First-principles data

Crystal; Space group; Functional; Result
Ba₃CaV₂O₉; P6₃/mmc; PBE+U; magnetic moment 0.00 μB per atom
SbBPAs; R3m; DFT-PBEsol; "density 4.866 g/cm³; mean distance to the nearest neighbour 2.137 Å; lattice constant a 3.517 Å; lattice constant c 22.80 Å; mean distance from the Sb site to its 4 nearest neighbours 2.779 Å"